Simulation summary

With PBEsol, we obtain for Ta on the Nb site (Ta_Nb) (site 3 of 3) in Nb3Si5C8 (No. 156) (with 16.7% tantalum) a DOS within ~0.4 eV of E_F of 0.345 states/eV per atom.